Calculated properties

Formula	Symmetry	Theory	Remark	Result
NiHg4Ag8Ge3O16	P1	HSE	-	calculated band-gap energy 0.8 eV
Zr8Ge7WO32	I-4	HSE	the magnetic order is undecided	largest atomic magnetic moment 0.80 μB; magnetic polarization J 0.05 T